Computed values

We ran PBEsol on the Zr4Rh2N(331) surface (Fd-3m) and found that its surface energy is 2.18 J/m².

When the (001) surface of Sm3NS3 (Pnma) is calculated with r2SCAN, the surface energy is 0.54 J/m².

We ran r2SCAN+rVV10 on a (100)-oriented surface of lanthanum orthoantimonate (LaSbO4) (P21/c) and found that its surface energy is 1.08 J/m².

When a (010)-oriented surface of dicalcium lead tetraoxide (Ca2PbO4) (Pbam) is calculated with r2SCAN, the surface energy is 1.22 J/m².

We ran PBEsol on the CaCuIn2(130) surface (Cmcm) and found that its surface energy is 0.83 J/m².

When the CdZn3S4(210) surface (P-43m) is calculated with r2SCAN, the surface energy is 0.66 J/m².

When the Ta2Co3Si(21-30) surface (P63/mmc) is calculated with r2SCAN, the surface energy is 2.95 J/m².

When the Sc3IrO6(11-23) surface (R-3) is calculated with r2SCAN (remark: may be polar), the surface energy is 1.59 J/m².

We ran r2SCAN on the Ac4Pt3Te(10-11) surface (P63/mmc) and found that its surface energy is 0.87 J/m².

We ran r2SCAN on the (10-12) surface of LaPdSb (P63/mmc) and found that its surface energy is 0.86 J/m².

We ran PBEsol on the (30-34) surface of Ho5Tl4 (P63/mcm) and found that its surface energy is 1.11 J/m².

When the Pt17SiO36(01-12) surface (P-3m1) is calculated with r2SCAN+rVV10, the surface energy is 1.22 J/m².